DFT results

We ran r2SCAN+U on Cr2FeLiO7 (C2, monoclinic) and found that its formation energy from the elements is -1.81 eV per atom.
When Ir11Gd2B7 (Pm, monoclinic) is calculated with r²SCAN, the formation energy from the elements is -0.47 eV per atom.
We ran PBE on Be2Ru (P-62m, hexagonal) and found that its formation energy from the elements is -0.40 eV per atom.
We ran r²SCAN on IrNiRa2O6 (Fm-3m, cubic) and found that its formation energy from the elements is -1.81 eV per atom.
When CN4S3 (P1) is calculated with r2SCAN+D4, the formation energy from the elements is 0.56 eV per atom.
In the lab, VF3 (R-3c) shows a formation enthalpy of -319 kcal/mol (298 K). When VF3 (I4132) is calculated with r2SCAN+U, the formation energy from the elements is -3.06 eV per atom.
When ZrCu2K2Te4 (P42/nnm, tetragonal) is calculated with r²SCAN, the formation energy from the elements is -0.87 eV per atom.
We ran r2SCAN+U on VMnNaO4 (Fdd2, orthorhombic) and found that its formation energy from the elements is -2.29 eV per atom.
When Al3SeS2Cl3 (Pmn21, orthorhombic) is calculated with r2SCAN+rVV10, the formation energy from the elements is -1.47 eV per atom.
We ran r²SCAN on GaMnAg2Te4 (I-4, tetragonal) and found that its formation energy from the elements is -0.31 eV per atom.
When WPdBa2O6 (Fm-3m, cubic) is calculated with r2SCAN+U, the formation energy from the elements is -2.41 eV per atom.
When MoHfI2Br5 (P2/c, monoclinic) is calculated with r2SCAN+U+rVV10, the formation energy from the elements is -1.11 eV per atom.